First-principles data

* Si, pair made of the carbon interstitial and the fluorine interstitial, charge 0, spin 1/2, about Cs symmetry, nucleus: Si with 4 Si at 2.30 to 2.37 Å, 3.4 Å from the atom with the most spin, mean of 2 alike: DFT-HSE06 (remark: sensitive to the k-mesh; the isotropic part lacks core polarization) ²⁹Si A-tensor principal component of least magnitude -31.9 MHz, median-magnitude eigenvalue of A(²⁹Si) -32.6 MHz, largest-magnitude principal component of A(²⁹Si) -51.7 MHz
* 4H-SiC, zinc on the silicon site, 4H polytype, charge 0, spin 1, on the hexagonal site of Si, about Cs symmetry, nucleus: Si with 4 C at 1.87 to 1.90 Å, 3.71 Å from the atom with the most spin, mean of 2 alike: DFT-HSE06 (remark: rough, as it's sensitive to the k-mesh; the isotropic part lacks core polarization) ²⁹Si A-tensor principal component of least magnitude 10.1 MHz, median-magnitude eigenvalue of A(²⁹Si) 13.3 MHz, largest-magnitude principal component of A(²⁹Si) 13.9 MHz
* alpha-quartz SiO2, platinum on the silicon site, charge 0, spin 1, about C2 symmetry, nucleus: Si with 4 O at 1.60 to 1.62 Å, 3.3 Å from the atom with the most spin, mean of 2 alike: DFT-HSE06 (remark: the isotropic part lacks core polarization) ²⁹Si A-tensor principal component of least magnitude 2.71 MHz, median-magnitude eigenvalue of A(²⁹Si) 3.85 MHz, largest-magnitude principal component of A(²⁹Si) 4.36 MHz
* β-Si3N4 (P6_3/m), iron on the silicon site, charge -1, spin 5/2, about Cs symmetry, nucleus: Si with 4 N at 1.69 to 1.75 Å, 3.11 Å from the atom with the most spin, mean of 2 alike: DFT-HSE06 (remark: the isotropic part lacks core polarization) ²⁹Si A-tensor principal component of least magnitude -1.34 MHz, median-magnitude eigenvalue of A(²⁹Si) -1.82 MHz, largest-magnitude principal component of A(²⁹Si) -3.15 MHz